Simulation summary

Task: estimate the HSE06-D3(BJ)//r2SCAN+rVV10 with a CCSD(T) cluster correction result for the etch step (*O)2Si(OH)2 + HCOOH(g) → (*O)Si(OCHO)(OH)2 + *OH (HCOOH breaking the Si-O back bond) on (0001) face of alpha-quartz SiO$_2$ bearing 9.7 geminal silanols per square nanometer (1.44 nm² cell) (remark: r2SCAN+rVV10 missed its lab check on barriers).
Answer: forward barrier from the adsorbed state 2.28 eV, transition state energy E$_{TS}$ referenced to the free reactants 1.71 eV and back-reaction barrier 0.50 eV

Q: What does PBEsol ΔSCF on r2SCAN+rVV10 geometries give for a C atom (in C2H5O; bonded to 3 H and C) of reacted Si(OEt)4 (split into C6H15O3Si (on O and Zn) and C2H5O (on Zn)) on bare amorphous InGaZnO4 (coverage 0.86 per nm²) (remark: not checked against measurements; one small patch, and a learned potential made the glass; other products may be lower)?
A: The core-level C 1s binding-energy shift (relative to C bonded to 3 H and C in gaseous Si(OEt)4) is -0.34 eV.

Task: estimate the r2SCAN+rVV10 result for the removal of one surface atom as H2O(g) on HF-exposed a-HfO$_2$ (initially 6.7 OH/nm²), HF uptake 5.0 nm⁻² (1.20 nm² cell) (remark: not checked against measurements; a rebuilt layer, which a real surface needn't reach; an upper bound; one patch of a glass that a learned potential made).
Answer: minimum removal energy over the sites sampled, any ligands coming from the surface 0.89 eV